Lu2Au2Sn (P42/mnm) | r²SCAN | average volume of lutetium atoms by Bader partitioning: 14.8 Å^3 | average volume of gold atoms by Bader partitioning: 26.2 Å^3 | average volume of tin atoms by Bader partitioning: 28.1 Å^3
La2Pd2Se (R-3m) | r2SCAN+rVV10 | average volume of lanthanum atoms by Bader partitioning: 22.5 Å^3 | average volume of palladium atoms by Bader partitioning: 24.2 Å^3 | average volume of selenium atoms by Bader partitioning: 35.3 Å^3
SrIn2P2 (P2_1/m) | r2SCAN+rVV10 | average volume of strontium atoms by Bader partitioning: 19.9 Å^3 | average volume of indium atoms by Bader partitioning: 23.5 Å^3 | average volume of phosphorus atoms by Bader partitioning: 30.9 Å^3
La2AsBr2 (P-3m1) | r2SCAN+rVV10 | average volume of lanthanum atoms by Bader partitioning: 23.4 Å^3 | average volume of arsenic atoms by Bader partitioning: 34.7 Å^3 | average volume of bromine atoms by Bader partitioning: 39.5 Å^3
CuAu6Al2 (Fmmm) | r²SCAN | average volume of copper atoms by Bader partitioning: 11.1 Å^3 | average volume of gold atoms by Bader partitioning: 20.4 Å^3 | average volume of aluminum atoms by Bader partitioning: 5.8 Å^3
TlPuSn2Br8 (P-1) | r2SCAN+U | average volume of thallium atoms by Bader partitioning: 33.5 Å^3 | average volume of plutonium atoms by Bader partitioning: 21.9 Å^3 | average volume of tin atoms by Bader partitioning: 26.5 Å^3 | average volume of bromine atoms by Bader partitioning: 40.9 Å^3
LiAg2IBr2 (Cmc21) | r2SCAN+rVV10 | average volume of lithium atoms by Bader partitioning: 3.9 Å^3 | average volume of silver atoms by Bader partitioning: 25.0 Å^3 | average volume of iodine atoms by Bader partitioning: 49.0 Å^3 | average volume of bromine atoms by Bader partitioning: 37.3 Å^3
YAg2Au4Al (R-3m) | r²SCAN | average volume of yttrium atoms by Bader partitioning: 14.0 Å^3 | average volume of silver atoms by Bader partitioning: 17.0 Å^3 | average volume of gold atoms by Bader partitioning: 22.9 Å^3 | average volume of aluminum atoms by Bader partitioning: 8.0 Å^3
ZnGaON (Pmc2_1) | r²SCAN | average volume of zinc atoms by Bader partitioning: 10.7 Å^3 | average volume of gallium atoms by Bader partitioning: 9.1 Å^3 | average volume of oxygen atoms by Bader partitioning: 12.8 Å^3 | average volume of nitrogen atoms by Bader partitioning: 13.9 Å^3
Na2NiF4 (Pbca) | r2SCAN+U | average volume of sodium atoms by Bader partitioning: 8.3 Å^3 | average volume of nickel atoms by Bader partitioning: 8.7 Å^3 | average volume of fluorine atoms by Bader partitioning: 15.1 Å^3
TiPtAl (P6_3/mmc) | r²SCAN | average volume of titanium atoms by Bader partitioning: 10.5 Å^3 | average volume of platinum atoms by Bader partitioning: 29.2 Å^3 | average volume of aluminum atoms by Bader partitioning: 7.1 Å^3
Sr3Pd4Sn2As2 (P-3m1) | r²SCAN | average volume of strontium atoms by Bader partitioning: 19.3 Å^3 | average volume of palladium atoms by Bader partitioning: 25.9 Å^3 | average volume of tin atoms by Bader partitioning: 25.2 Å^3 | average volume of arsenic atoms by Bader partitioning: 28.2 Å^3
Rb3K(SeO3)2 (P-3m1) | r²SCAN | average volume of rubidium atoms by Bader partitioning: 27.2 Å^3 | average volume of potassium atoms by Bader partitioning: 18.1 Å^3 | average volume of selenium atoms by Bader partitioning: 20.8 Å^3 | average volume of oxygen atoms by Bader partitioning: 18.1 Å^3
SrZn2In2 (I4/mmm) | r²SCAN | average volume of strontium atoms by Bader partitioning: 20.4 Å^3 | average volume of zinc atoms by Bader partitioning: 21.9 Å^3 | average volume of indium atoms by Bader partitioning: 26.8 Å^3
HgBePO4 (Pna2_1) | r²SCAN | average volume of mercury atoms by Bader partitioning: 23.3 Å^3 | average volume of beryllium atoms by Bader partitioning: 1.3 Å^3 | average volume of phosphorus atoms by Bader partitioning: 2.7 Å^3 | average volume of oxygen atoms by Bader partitioning: 14.5 Å^3
LaPd9Zn3 (C2/m) | r²SCAN | average volume of lanthanum atoms by Bader partitioning: 19.9 Å^3 | average volume of palladium atoms by Bader partitioning: 17.1 Å^3 | average volume of zinc atoms by Bader partitioning: 11.5 Å^3